Relaxed structures from a DFT study of Ge on Ga's site at the As core of the Lomer edge dislocation in GaAs (F-43m)

They can include metastable forms and reference structures, such as a clean host or a free molecule. Learned potentials proposed many of the starting structures, and made any amorphous part.

The defect in the dipole's cell (As280Ga279Ge, charge -1), relaxed in r2SCAN:
560
Lattice="19.9079 -20.1493 -2.0116 19.9108 20.1493 1.9971 0 0 16.0337" pbc="T T T"
Ga 19.979 -17.983 -0.01
As 22.072 -16.55 -0.008
As 18.182 -16.402 0.029
Ga 24.439 -12.281 -0.009
Ga 20.46 -12.223 -0.003
Ga 16.552 -12.137 -0.005
Ga 12.635 -11.978 -0.008
As 26.515 -10.889 -0.01
As 22.47 -10.794 -0.007
As 10.618 -10.673 -0.006
As 14.642 -10.675 -0.006
As 18.537 -10.745 -0.006
Ga 8.626 -6.673 -0.004
Ga 12.594 -6.673 -0.006
Ga 16.495 -6.562 -0.007
Ga 20.367 -6.472 -0.009
Ga 24.38 -6.467 -0.01
Ga 28.468 -6.391 -0.012
Ga 32.553 -6.377 -0.013
As 10.61 -5.361 -0.005
As 6.72 -5.222 -0.004
As 14.5 -5.222 -0.006
As 18.353 -5.035 -0.008
As 22.317 -5.026 -0.009
As 26.354 -4.98 -0.01
As 34.658 -4.967 -0.013
As 30.491 -4.866 -0.011
Ga 9.398 -1.238 -0.005
Ga 11.832 -1.239 -0.005
Ga 5.555 -0.819 -0.002
Ga 15.677 -0.82 -0.007
Ge 33.4 -0.814 -0.013
Ga 1.548 -0.722 -0.001
Ga 19.694 -0.741 -0.008
Ga 23.735 -0.7 -0.01
Ga 27.833 -0.637 -0.011
Ga 37.29 -0.598 -0.015
As 19.544 -19.393 1.987
Ga 22.27 -15.132 1.999
Ga 18.345 -15.034 2.031
As 24.357 -13.732 1.996
As 20.369 -13.626 2.014
As 16.484 -13.508 2.002
Ga 18.532 -9.354 1.999
Ga 22.462 -9.355 1.998
Ga 26.5 -9.401 1.994
Ga 10.614 -9.331 1.998
Ga 14.626 -9.33 1.997
As 8.604 -8.016 2
As 12.622 -8.014 1.998
As 16.577 -7.929 1.998
As 20.472 -7.894 1.997
As 24.469 -7.925 1.996
As 28.503 -7.89 1.994
Ga 10.608 -4.028 1.999
Ga 6.834 -3.86 2
Ga 14.382 -3.861 1.998
Ga 18.157 -3.622 1.996
Ga 22.126 -3.595 1.994
Ga 26.211 -3.526 1.995
Ga 34.75 -3.512 2
Ga 30.459 -3.423 2.049
As 8.784 -2.511 1.999
As 12.434 -2.513 2
As 5.108 -2.213 2
As 16.107 -2.212 1.997
As 20.046 -2.147 1.996
As 24.054 -2.12 1.995
As 32.657 -2.107 2.027
As 36.932 -2.087 1.965
As 28.204 -2.039 2
Ga 8.19 1.91 2.001
Ga 13.052 1.91 1.998
Ga 4.071 2.106 2.003
Ga 17.186 2.099 1.996
Ga 21.203 2.146 1.995
Ga 25.147 2.203 1.992
Ga 36.085 2.327 1.985
Ga 32.325 2.617 1.953
Ga 28.829 2.659 1.975
As 10.623 3.105 2
As 6.255 3.472 2.002
As 14.998 3.465 1.998
As 19.106 3.582 1.996
As 23.082 3.635 1.995
As 26.802 3.917 1.988
As 34.317 3.936 1.998
As 30.586 4.232 1.974
Ga 8.605 7.715 2.001
Ga 12.636 7.715 1.999
Ga 16.712 7.865 1.997
Ga 20.705 7.901 1.996
Ga 24.601 8.005 1.993
Ga 28.52 8.161 1.99
As 10.618 9.236 2
As 14.631 9.262 1.998
As 18.689 9.337 1.997
As 22.613 9.396 1.994
As 26.511 9.464 1.993
Ga 24.635 13.589 1.994
Ga 16.74 13.696 1.998
Ga 20.755 13.685 1.996
As 18.801 15.133 1.996
As 22.775 15.114 1.995
As 35.431 0.857 3.944
Ga 19.941 -17.999 3.995
As 22.04 -16.562 3.997
As 18.074 -16.498 3.996
Ga 24.435 -12.282 4.001
Ga 20.459 -12.222 4.015
Ga 16.546 -12.133 4.002
Ga 12.63 -11.977 4.003
As 26.512 -10.89 3.999
As 22.469 -10.793 4.007
As 10.614 -10.672 4.003
As 14.636 -10.673 4.003
As 18.535 -10.745 4.004
Ga 8.626 -6.674 4.004
Ga 12.593 -6.672 4.002
Ga 16.494 -6.559 4.001
Ga 20.366 -6.47 4
Ga 24.379 -6.465 4
Ga 28.45 -6.421 4.019
Ga 32.564 -6.398 4.004
As 10.609 -5.361 4.003
As 6.721 -5.223 4.004
As 14.499 -5.221 4.002
As 18.352 -5.033 4
As 22.317 -5.025 3.999
As 26.356 -4.983 4
As 34.67 -4.985 3.998
As 30.482 -4.924 4.029
Ga 9.394 -1.238 4.003
Ga 11.829 -1.237 4.003
Ga 5.543 -0.821 4.004
Ga 15.677 -0.82 4.001
Ga 1.524 -0.736 4
Ga 19.695 -0.741 4
Ga 23.734 -0.699 3.999
Ga 37.294 -0.687 3.978
Ga 27.826 -0.626 3.998
Ga 33.2 -0.645 3.971
As 7.745 0.529 4.004
As 13.48 0.529 4.002
As 3.672 0.699 4.003
As 17.556 0.695 4
As 21.591 0.744 4
As 25.629 0.815 4
As 29.297 1.336 3.994
As 31.785 1.343 3.996
Ga 10.622 4.631 4.005
Ga 6.41 4.912 4.007
Ga 14.836 4.908 4.002
Ga 18.89 5.007 4
Ga 22.859 5.052 3.999
Ga 26.694 5.295 3.991
Ga 34.377 5.312 3.99
Ga 30.549 5.548 3.975
As 8.588 6.211 4.005
As 12.656 6.21 4.003
As 16.8 6.41 4.001
As 20.82 6.476 4
As 24.677 6.624 3.995
As 28.538 6.817 3.988
As 32.539 6.842 3.996
Ga 10.613 10.74 4.005
Ga 14.636 10.755 4.002
Ga 18.68 10.787 3.999
Ga 22.607 10.793 3.998
Ga 26.515 10.813 3.996
As 16.668 12.224 3.999
As 24.562 12.216 3.997
As 12.621 12.266 4.002
As 20.664 12.254 3.999
Ga 22.959 16.531 3.999
Ga 18.959 16.584 3.991
As 21.07 18.01 3.993
As 19.543 -19.398 6.004
Ga 18.291 -15.093 6.004
Ga 22.253 -15.14 6.002
As 20.33 -13.663 6.003
As 24.343 -13.741 6
As 16.479 -13.51 6.005
Ga 18.529 -9.351 6.005
Ga 26.495 -9.411 6.01
Ga 10.61 -9.33 6.008
Ga 14.623 -9.327 6.006
Ga 22.465 -9.347 6.004
As 8.602 -8.015 6.008
As 12.619 -8.013 6.007
As 16.575 -7.926 6.006
As 20.471 -7.892 6.004
As 24.473 -7.922 6.004
As 28.498 -7.907 6.016
Ga 10.611 -4.029 6.008
Ga 6.838 -3.861 6.008
Ga 14.384 -3.86 6.007
Ga 18.16 -3.621 6.004
Ga 22.133 -3.594 6.003
Ga 26.227 -3.524 6
Ga 34.82 -3.524 5.998
Ga 30.524 -3.385 5.997
As 8.787 -2.512 6.007
As 12.435 -2.512 6.008
As 5.113 -2.214 6.009
As 16.109 -2.212 6.005
As 20.05 -2.146 6.004
As 24.063 -2.119 6.003
As 36.977 -2.108 5.991
As 28.228 -2.03 6.002
As 32.821 -2.03 5.996
Ga 8.178 1.908 6.008
Ga 13.05 1.91 6.006
Ga 4.047 2.099 6.009
Ga 17.183 2.098 6.004
Ga 21.197 2.145 6.004
Ga 25.136 2.203 6.003
Ga 35.919 2.201 5.976
Ga 28.802 2.674 5.997
Ga 32.272 2.679 6.002
As 10.617 3.103 6.007
As 6.238 3.467 6.008
As 14.996 3.465 6.006
As 19.102 3.583 6.005
As 23.074 3.636 6.004
As 26.778 3.928 6.001
As 34.289 3.94 5.997
As 30.534 4.272 5.998
Ga 8.603 7.714 6.01
Ga 12.636 7.714 6.008
Ga 16.712 7.864 6.005
Ga 20.704 7.901 6.003
Ga 24.601 8.004 6
Ga 28.52 8.157 5.993
As 10.618 9.235 6.009
As 14.632 9.262 6.006
As 18.688 9.338 6.004
As 22.613 9.395 6.001
As 26.511 9.462 5.998
Ga 24.637 13.586 6.002
Ga 16.75 13.685 6.005
Ga 20.757 13.685 6
As 18.805 15.136 5.996
As 22.778 15.113 6.003
Ga 19.941 -17.999 8.013
As 22.04 -16.561 8.008
As 18.074 -16.498 8.011
Ga 24.429 -12.29 8.003
Ga 20.457 -12.223 7.993
Ga 16.545 -12.133 8.008
Ga 12.629 -11.977 8.01
As 26.506 -10.905 8.004
As 22.467 -10.796 7.999
As 10.614 -10.672 8.012
As 14.635 -10.673 8.009
As 18.534 -10.745 8.006
Ga 8.628 -6.674 8.013
Ga 12.594 -6.672 8.011
Ga 16.496 -6.559 8.01
Ga 20.369 -6.47 8.008
Ga 24.384 -6.465 8.007
Ga 28.467 -6.393 8.005
Ga 32.58 -6.388 8.004
As 10.611 -5.361 8.012
As 6.722 -5.223 8.013
As 14.5 -5.221 8.011
As 18.354 -5.033 8.009
As 22.321 -5.025 8.008
As 26.362 -4.976 8.007
As 34.688 -4.979 8.004
As 30.522 -4.869 8.005
Ga 9.393 -1.237 8.012
Ga 11.829 -1.236 8.012
Ga 5.543 -0.821 8.014
Ga 15.678 -0.82 8.01
Ga 1.526 -0.739 8.015
Ga 19.695 -0.741 8.009
Ga 23.735 -0.7 8.008
Ga 37.308 -0.695 8.002
Ga 27.83 -0.627 8.006
Ga 33.237 -0.631 8.004
As 7.744 0.528 8.013
As 13.48 0.529 8.01
As 3.669 0.697 8.015
As 17.556 0.695 8.009
As 21.591 0.744 8.008
As 25.63 0.815 8.008
As 35.425 0.832 8.002
As 29.29 1.341 8.006
As 31.777 1.338 8.004
Ga 10.618 4.628 8.011
Ga 6.4 4.907 8.013
Ga 14.835 4.907 8.01
Ga 18.889 5.007 8.009
Ga 22.855 5.053 8.008
Ga 26.686 5.301 8.006
Ga 34.379 5.307 8.003
Ga 30.533 5.572 8.005
As 8.582 6.206 8.011
As 12.654 6.207 8.01
As 16.799 6.409 8.009
As 20.817 6.477 8.008
As 24.67 6.629 8.007
As 28.522 6.832 8.006
As 32.539 6.838 8.004
Ga 10.615 10.733 8.016
Ga 14.643 10.748 8.013
Ga 18.685 10.784 8.009
Ga 22.608 10.792 8.006
Ga 26.517 10.807 8.006
As 16.674 12.219 8.009
As 24.565 12.212 8.006
As 12.628 12.256 8.017
As 20.666 12.255 8.006
Ga 22.97 16.528 8.007
Ga 18.995 16.562 8.006
As 21.083 18.006 8.005
As 19.544 -19.393 10.021
Ga 22.269 -15.133 10.008
Ga 18.344 -15.035 9.977
As 24.355 -13.736 10.01
As 20.369 -13.627 9.994
As 16.484 -13.508 10.009
Ga 18.532 -9.354 10.011
Ga 22.46 -9.357 10.007
Ga 26.494 -9.412 10
Ga 10.614 -9.331 10.017
Ga 14.626 -9.33 10.014
As 8.604 -8.016 10.018
As 12.622 -8.014 10.015
As 16.577 -7.929 10.013
As 20.472 -7.894 10.011
As 24.469 -7.928 10.008
As 28.497 -7.908 9.994
Ga 10.611 -4.029 10.016
Ga 6.838 -3.861 10.017
Ga 14.384 -3.86 10.016
Ga 18.16 -3.622 10.013
Ga 22.133 -3.594 10.012
Ga 26.226 -3.524 10.012
Ga 34.82 -3.523 10.01
Ga 30.525 -3.385 10.013
As 8.787 -2.511 10.016
As 12.435 -2.512 10.016
As 5.113 -2.213 10.019
As 16.109 -2.212 10.014
As 20.05 -2.147 10.013
As 24.063 -2.119 10.012
As 36.977 -2.108 10.013
As 28.228 -2.03 10.011
As 32.821 -2.029 10.011
Ga 8.178 1.908 10.018
Ga 13.05 1.91 10.015
Ga 4.047 2.099 10.021
Ga 17.183 2.098 10.013
Ga 21.197 2.145 10.012
Ga 25.136 2.203 10.012
Ga 35.92 2.201 10.027
Ga 28.802 2.674 10.015
Ga 32.272 2.679 10.005
As 10.617 3.103 10.016
As 6.238 3.467 10.018
As 14.996 3.465 10.015
As 19.102 3.583 10.013
As 23.074 3.636 10.012
As 26.778 3.928 10.012
As 34.289 3.94 10.009
As 30.534 4.272 10.012
Ga 8.602 7.708 10.015
Ga 12.638 7.71 10.015
Ga 16.715 7.861 10.015
Ga 20.705 7.9 10.013
Ga 24.6 8.005 10.014
Ga 28.519 8.157 10.018
As 10.618 9.227 10.016
As 14.634 9.256 10.015
As 18.69 9.337 10.014
As 22.612 9.397 10.013
As 26.511 9.463 10.014
Ga 24.64 13.585 10.01
Ga 16.759 13.681 10.015
Ga 20.765 13.679 10.013
As 18.815 15.128 10.013
As 22.781 15.113 10.012
Ga 19.979 -17.983 12.018
As 22.072 -16.551 12.014
As 18.182 -16.403 11.979
Ga 24.439 -12.282 12.013
Ga 20.46 -12.223 12.011
Ga 16.552 -12.137 12.016
Ga 12.635 -11.979 12.022
As 26.515 -10.889 12.013
As 22.47 -10.795 12.013
As 10.618 -10.673 12.021
As 14.642 -10.675 12.018
As 18.537 -10.745 12.016
Ga 8.627 -6.673 12.021
Ga 12.595 -6.673 12.02
Ga 16.496 -6.561 12.018
Ga 20.367 -6.472 12.016
Ga 24.378 -6.468 12.012
Ga 28.45 -6.422 11.991
Ga 32.564 -6.398 12.005
As 10.611 -5.361 12.02
As 6.721 -5.222 12.021
As 14.501 -5.222 12.019
As 18.353 -5.035 12.017
As 22.317 -5.026 12.016
As 26.355 -4.985 12.012
As 34.67 -4.985 12.009
As 30.482 -4.924 11.982
Ga 9.394 -1.237 12.021
Ga 11.829 -1.237 12.021
Ga 5.543 -0.821 12.024
Ga 15.678 -0.82 12.018
Ga 1.524 -0.736 12.029
Ga 19.695 -0.741 12.017
Ga 23.734 -0.699 12.016
Ga 37.293 -0.687 12.026
Ga 27.826 -0.626 12.014
Ga 33.201 -0.644 12.036
As 7.745 0.529 12.023
As 13.481 0.529 12.019
As 3.672 0.699 12.027
As 17.556 0.695 12.017
As 21.591 0.744 12.016
As 25.629 0.815 12.016
As 29.297 1.336 12.017
As 31.785 1.343 12.012
Ga 10.622 4.629 12.02
Ga 6.409 4.91 12.02
Ga 14.837 4.907 12.019
Ga 18.891 5.007 12.018
Ga 22.859 5.052 12.018
Ga 26.694 5.295 12.021
Ga 34.377 5.312 12.016
Ga 30.549 5.549 12.034
As 8.588 6.208 12.021
As 12.657 6.207 12.02
As 16.801 6.409 12.02
As 20.82 6.476 12.018
As 24.677 6.625 12.018
As 28.538 6.818 12.023
As 32.539 6.842 12.012
Ga 10.615 10.733 12.016
Ga 14.642 10.748 12.017
Ga 18.685 10.784 12.019
Ga 22.607 10.793 12.018
Ga 26.515 10.813 12.016
As 16.674 12.219 12.02
As 24.563 12.216 12.016
As 12.628 12.256 12.014
As 20.665 12.256 12.02
Ga 22.97 16.528 12.017
Ga 18.995 16.562 12.021
As 21.083 18.006 12.019
As 35.432 0.857 12.059
As 19.581 -19.378 14.021
Ga 22.276 -15.13 14.02
Ga 18.341 -15.042 14.021
As 24.361 -13.731 14.019
As 20.369 -13.631 14.021
As 16.487 -13.509 14.022
Ga 18.533 -9.355 14.022
Ga 22.463 -9.355 14.019
Ga 26.501 -9.401 14.018
Ga 10.614 -9.33 14.024
Ga 14.627 -9.331 14.023
As 8.604 -8.015 14.025
As 12.623 -8.015 14.024
As 16.578 -7.929 14.022
As 20.473 -7.895 14.02
As 24.47 -7.925 14.019
As 28.503 -7.89 14.017
Ga 10.609 -4.028 14.024
Ga 6.834 -3.86 14.025
Ga 14.383 -3.861 14.023
Ga 18.157 -3.622 14.021
Ga 22.127 -3.595 14.02
Ga 26.211 -3.527 14.016
Ga 34.751 -3.512 14.007
Ga 30.459 -3.424 13.963
As 8.784 -2.511 14.025
As 12.435 -2.513 14.024
As 5.108 -2.213 14.029
As 16.107 -2.212 14.022
As 20.046 -2.147 14.021
As 24.054 -2.121 14.019
As 32.659 -2.108 13.98
As 36.931 -2.087 14.039
As 28.204 -2.039 14.012
Ga 8.19 1.91 14.026
Ga 13.053 1.91 14.023
Ga 4.071 2.106 14.027
Ga 17.186 2.098 14.021
Ga 21.204 2.146 14.021
Ga 25.147 2.203 14.023
Ga 36.086 2.327 14.018
Ga 28.829 2.659 14.036
As 10.624 3.104 14.024
As 6.255 3.471 14.026
As 14.999 3.465 14.023
As 19.106 3.582 14.022
As 23.083 3.635 14.021
As 26.802 3.917 14.024
As 34.317 3.936 14.008
As 30.586 4.232 14.035
Ga 8.605 7.714 14.024
Ga 12.637 7.714 14.024
Ga 16.713 7.864 14.023
Ga 20.705 7.901 14.022
Ga 24.601 8.005 14.021
Ga 28.52 8.161 14.021
As 10.619 9.235 14.024
As 14.632 9.262 14.025
As 18.689 9.338 14.024
As 22.613 9.396 14.021
As 26.511 9.464 14.02
Ga 24.637 13.588 14.02
Ga 16.75 13.685 14.024
Ga 20.757 13.686 14.026
As 18.804 15.136 14.031
As 22.777 15.114 14.022
Ga 32.325 2.617 14.053
As 7.755 0.531 16.03
As 13.481 0.529 16.027
As 3.693 0.706 16.032
As 17.556 0.695 16.025
As 21.591 0.743 16.025
As 25.633 0.81 16.024
As 35.596 1.094 16.018
As 31.849 1.194 16.02
As 29.335 1.295 16.022
Ga 10.624 4.631 16.029
Ga 6.414 4.913 16.03
Ga 14.837 4.908 16.027
Ga 18.892 5.007 16.026
Ga 22.861 5.051 16.025
Ga 26.695 5.297 16.023
Ga 34.388 5.3 16.02
Ga 30.549 5.558 16.021
As 8.591 6.212 16.029
As 12.658 6.21 16.028
As 16.801 6.409 16.027
As 20.821 6.475 16.026
As 24.678 6.625 16.024
As 28.537 6.821 16.022
As 32.549 6.836 16.021
Ga 10.613 10.74 16.028
Ga 14.636 10.755 16.029
Ga 18.68 10.787 16.028
Ga 22.607 10.793 16.025
Ga 26.515 10.813 16.023
As 16.668 12.224 16.03
As 24.562 12.216 16.024
As 12.621 12.266 16.03
As 20.664 12.254 16.027
Ga 22.959 16.532 16.026
Ga 18.959 16.584 16.036
As 21.07 18.01 16.032
